DFT results

KTe2O6 (R-3m) / DD-r²SCANH with spin-orbit coupling / calculated E_gap 2.22 eV
Ca1 Li2 O4 Ti1 (#121) / hybrid DFT (HSE06) / calculated E_gap 6.25 eV
Cu1 O2 Tm1 (#166) / hybrid DFT (HSE06) (remark: 4f levels left out) / calculated E_gap 3.97 eV
F2 Mg2 N2 Ti1 (#166) / hybrid DFT (HSE06) / calculated E_gap 1.98 eV